When a Ga atom (neighbours O at 1.84, 1.85, 1.86 and 1.95 Å; nearest metal Ga at 3.20 Å; 1.86 Å from the defect) at an O vacancy (charge +2; the missing O was bonded to 1 In and 2 Ga; nearest metals Ga at 1.9 Å, Ga at 2.0 Å, In at 2.4 Å, Ga at 3.3 Å and Ga at 3.5 Å) in underdense amorphous InGaZnO₄ of density 4.75 g/cm³ is calculated with LAK ΔSCF on r2SCAN geometries (remark: not checked against measurements; a learned potential made the glass; without the cell's charged background, about 0.2 eV higher per unit of positive charge), the Ga 2p BE shift vs. mean Ga BE of the defect-free film is 0.51 eV.
When hcp Ru(10-10) with 7.6 F atoms per nm², deposited at random and annealed (mean of 2 samples, cut with its top layer 0.78 Å above the next, 92 Å² surface cell) is calculated with r2SCAN + Boltzmann transport (remark: this method missed its lab check), the drift-momentum loss fraction 1 − p on electron scattering (specular = 0) is 0.809, the ⟨Δρ·d⟩ per surface, average over current directions, thick film is 5.47 μΩ cm nm, the thickness-normalized surface resistivity contribution, Δρ·t per surface, thick film, [12̄10] current direction is 7.27 μΩ cm nm and the thickness-normalized surface resistivity contribution, Δρ·t per surface, thick film, [0001] current direction is 3.68 μΩ cm nm.
When the reaction Si3H8(g) + H* → SiH3* + Si2H6(g) (exchange with a surface group; the molecule's Si atom gives one of its own H atoms to the leaving group, and takes the surface's) at a surface Si atom on hydrogen-covered silicon (111) surface (1.15 nm² supercell) is calculated with r2SCAN+rVV10, the lower bound on ν‡ (imaginary mode, absolute value) is 32 cm-1.
We ran LAK + Landauer transport on the interstitially B-doped Σ9 (221)[11̄0] STGB in NiAl (structure type CsCl) (areal solute density 4.06 atoms/nm²) (remark: the same calculation in r2SCAN missed its lab check on pure metals' clean boundaries; a lower structure may exist; the solute changed the boundary's structure; may not be converged) and found that its change in specific resistance relative to the clean grain boundary is 0.35 fΩ m², its area-normalized resistance is 1.53 fΩ m², its mean reflection coefficient for electrons is 61.8 % and its conductance per area from the Landauer formula is 0.4039 ×10¹⁵ S/m².
We ran r2SCAN on HSE06 geometries on interstitial Cu in monoclinic HfO2 (P21/c) (charge +2, spin 1/2, about Ci symmetry, nucleus: Hf with 7 O at 2.02 to 2.29 Å, 3.29 Å from the atom with the most spin, mean of 2 alike) (remark: hardly checked against measurements for such a metal; the isotropic part lacks core polarization) and found that its isotropic hyperfine coupling constant of ¹⁷⁷Hf is -2.60 MHz and its dipolar ¹⁷⁷Hf hyperfine coupling constant T (A∥ = a_iso + 2T) is 0.07 MHz.
We ran DD-r2SCAN on substitutional vanadium on the silicon site in alpha-quartz silicon dioxide (P3₂21) (net magnetization 0 μB (q = +1), 1 μB (q = 0)) and found that its (+/0) thermodynamic transition level above the valence band edge is 3.81 eV and its (+/0) thermodynamic transition level below the conduction band edge is 6.77 eV.
When copper is calculated with TASK (remark: not checked against measurements), the ρ₀λ product (constant mean free path approximation) is 6.57 ×10⁻¹⁶ Ω m².
We ran RPBE on rescaled r2SCAN geometries on a freestanding 0.71-nm-thick (111)-oriented thin film of cubic scandium trialuminide (Pm3̄m) (3-atomic-layer slab, ordered O adsorption on the top side at a coverage of 3.5 × 10¹⁴ atoms/cm², conduction along [12̄1] at 300 K) (remark: not checked against measurements) and found that its ballistic electrical conductance per unit width with a rigid -0.2 eV shift of the Fermi level is 3.88 G₀/nm, its ballistic electrical conductance per unit width with a rigid -0.1 eV shift of the Fermi level is 3.84 G₀/nm, its ballistic electrical conductance per unit width with a rigid +0.1 eV shift of the Fermi level is 3.21 G₀/nm and its ballistic electrical conductance per unit width with a rigid +0.2 eV shift of the Fermi level is 3.22 G₀/nm.